DFT results

crystal  space group  system  functional  remark  result  experimental value
(110)-oriented Ba2RuN4 surface  #62  -  r2SCAN+rVV10  -  surface energy 1.0 J/m2  -
LiBa4Lu3H6O6  Im-3m  -  DFT (r2SCAN)  -  density 6.36 g/cm³; energy above competing phases 49 meV/atom; cohesive energy 4.82 eV/atom  -
Ca2Re2O7  Cmc21  -  DFT (r2SCAN)  -  calculated band gap 0.5 eV  -
zircon-type holmium arsenate  -  -  hybrid DFT (HSE06)  4f levels left out  calculated band gap 6.1 eV  -
(010)-oriented GeTa4Te4 surface  #55  -  r2SCAN+rVV10  -  work function 4.8 eV  -
Mg3Ti4ReN8  #166  -  DFT (r2SCAN)  -  formation energy -1.4 eV/atom  -
NaTa2N3  #194  -  DFT (r2SCAN)  -  largest atomic moment 0.12 μB; magnetisation 0.00 T; size of the spin polarisation at Fermi level 0.00 %; lead of parallel spins over the best other order -6 meV per magnetic atom  -
PbNiO3  R3c  -  r2SCAN+U, Reuss's bound at 300 K  -  Reuss bulk modulus at 300 K by r2SCAN+U 142.5 GPa  -
Mg2Nb5Ir5Zn3Sb2  #44  -  hybrid DFT (HSE06)  -  calculated band gap 0.7 eV  -
PbGe8Si7S32  #81  -  r2SCANh  -  magnetic moment 0.0 μB/atom  -
Ag2MgHf3Se8  #166  -  hybrid DFT (HSE06)  -  formation energy -1.2 eV/atom  -
Nb2Ni5Cu  #6  -  DFT (r2SCAN)  -  formation energy -0.2 eV/atom  -
BeB12H12  #148  -  DFT (r2SCAN)  -  shear modulus 9 GPa; Young's modulus 22 GPa  -
K3ScV2O8  #164  -  DFT (r2SCAN)  -  bulk modulus 56 GPa  -
CsBa2La4Al3Ti2Ta2O22  #14  -  r2SCAN, for its lowest face  -  surface energy 0.29 J/m²; ionisation energy of the face 3.64 eV  -
PtOsP8F24  R3m  -  HSE06+D3  -  calculated band gap 2.1 eV  -
Zn3Sn2Ge5P6  #217  -  r2SCAN+rVV10  -  volume 22 Å³/atom  -
(310)-oriented Re3Al2B surface  #213  -  DFT (r2SCAN)  -  work function 4.7 eV  -
SnGe7  P-43m  -  the study of doping limits (r2SCAN+rVV10, against HSE06's band edges)  -  n-type doping limit below the conduction-band bottom -0.76 eV  -
mercury telluride  #51  -  r2SCAN+rVV10  -  formation energy -0.1 eV/atom  HgTe (F-43m): formation enthalpy = -33.9 kJ/mol (298 K)
BiHf16Ti5O44  P1  -  DFT (r2SCAN)  -  density 9.12 g/cm³; energy above competing phases 46 meV/atom; cohesive energy 7.35 eV/atom  -
TiV2MoO10  #4  -  r2SCAN+U  -  shear modulus 38 GPa; Young's modulus 86 GPa  -
(100)-oriented MgB2C2 surface  #60  -  DFT (r2SCAN)  -  surface energy 1.5 J/m2  -
CuIn2AsS2  #119  -  DFT (r2SCAN)  -  magnetic moment 0.0 μB/atom  -
SnO2  Pbcn  -  hybrid DFT (HSE06)  -  calculated band gap 3.2 eV  SnO2 (tetragonal, P42/mnm): band gap = 3.6 eV
Sb3O4F7  #11  -  r2SCAN+rVV10  -  density 4.87 g/cm³; cohesive energy 3.89 eV/atom  -
Tl3InO6  #146  -  hybrid DFT (HSE06)  -  magnetic moment 0.0 μB/atom  -
SrCaPI  #160  -  HSE06+D3  -  magnetic moment 0.0 μB/atom  -
ordered Hf0.25Zr0.75SnO3  #1  -  DFT (r2SCAN)  -  bulk modulus 61 GPa  -
Ta27Re26  #221  no spin  DFT (r2SCAN)  -  density 18.60 g/cm³; cohesive energy 8.21 eV/atom; states at Fermi level 0.248 per eV per atom  -
Ti2OsO6  #136  -  DFT (r2SCAN)  -  bulk modulus 250 GPa  -
Mg5W2N7  P-1  -  DFT (r2SCAN)  -  density 6.95 g/cm³; energy above competing phases 138 meV/atom; cohesive energy 5.08 eV/atom; states at Fermi level 0.23 per eV per atom  -